* gaseous MoCl4(thf)2⁻, quartet, anion of: tetrachlorobis(tetrahydrofuran)molybdenum: ωB97X-D3(BJ) angle subtended at Mo by two O atoms 180 deg